Simulation summary

Calculations on the reaction AsCl3(g) → AsCl2* + Cl* (dissociative adsorption) at the two atoms of one dimer (bare Ge and bare Ge) on otherwise H-covered Ge(001)-2×1 (2.56 nm² cell) with transition-state theory on r²SCAN+rVV10 (remark: this method missed its lab check on barriers; a barrierless path may exist) yield a log10(rate/s⁻¹) per free site from the gas at 1 Torr, 500 °C of 4.5, a log10 k (s⁻¹) for barrier crossing from the adsorbed state, 300 °C of 11.9, a log10 k (s⁻¹) for barrier crossing from the adsorbed state, 400 °C of 11.9 and a log10 k (s⁻¹) for barrier crossing from the adsorbed state, 500 °C of 12.0.
Calculations on the reaction O-VO(OiPr)2* + H2O → O-VO(OH)(OiPr)* + iPrOH (co-reactant's ligand exchange; following O-H* + VO(OiPr)3 → O-VO(OiPr)2* + iPrOH; the grafted V is bonded to one O of the surface) on hydroxylated α-cristobalite SiO2(101) with 4.9 single silanols per nm² (lateral cell area of 1.63 nm²) with transition-state theory on RPBE//r²SCAN+rVV10 (remark: r2SCAN+rVV10 missed its lab check on barriers; the reference surface relaxed to a lower form) yield a log10(rate/s⁻¹) per free site from the gas at 1 Torr, 100 °C of -9.5, a log10(rate/s⁻¹) per free site from the gas at 1 Torr, 200 °C of -7.4, a log10(rate/s⁻¹) per free site from the gas at 1 Torr, 300 °C of -6.0, a log10(rate/s⁻¹) per free site from the gas at 1 Torr, 400 °C of -5.0, a log10 k (s⁻¹) for barrier crossing from the adsorbed state, 100 °C of -2.4 and a log10 k (s⁻¹) for barrier crossing from the adsorbed state, 200 °C of 0.5.
With transition-state theory on HSE06-D3(BJ)//r²SCAN+rVV10, we obtain for the etch step (*Si)GeBr3 + HBr(g) → *SiH + GeBr4(g) (HBr breaking the last Ge-Si back bond) on Si(111) with a monolayer of H (one on each outermost Si atom) (1.15 nm² slab model) (remark: r2SCAN+rVV10 missed its lab check on barriers) a log10(r/s⁻¹) for barrier crossing per vacant site from the gas at 1 Torr and 25 °C of -30.5, a log10(r/s⁻¹) for barrier crossing per vacant site from the gas at 1 Torr and 250 °C of -16.2, a log10(r/s⁻¹) for barrier crossing per vacant site from the gas at 1 Torr and 600 °C of -8.4, a log₁₀ of the surface reaction rate constant k (s⁻¹) from the adsorbed state at 25 °C of -25.9, a log₁₀ of the surface reaction rate constant k (s⁻¹) from the adsorbed state at 250 °C of -9.6 and a log₁₀ of the surface reaction rate constant k (s⁻¹) from the adsorbed state at 600 °C of -0.9.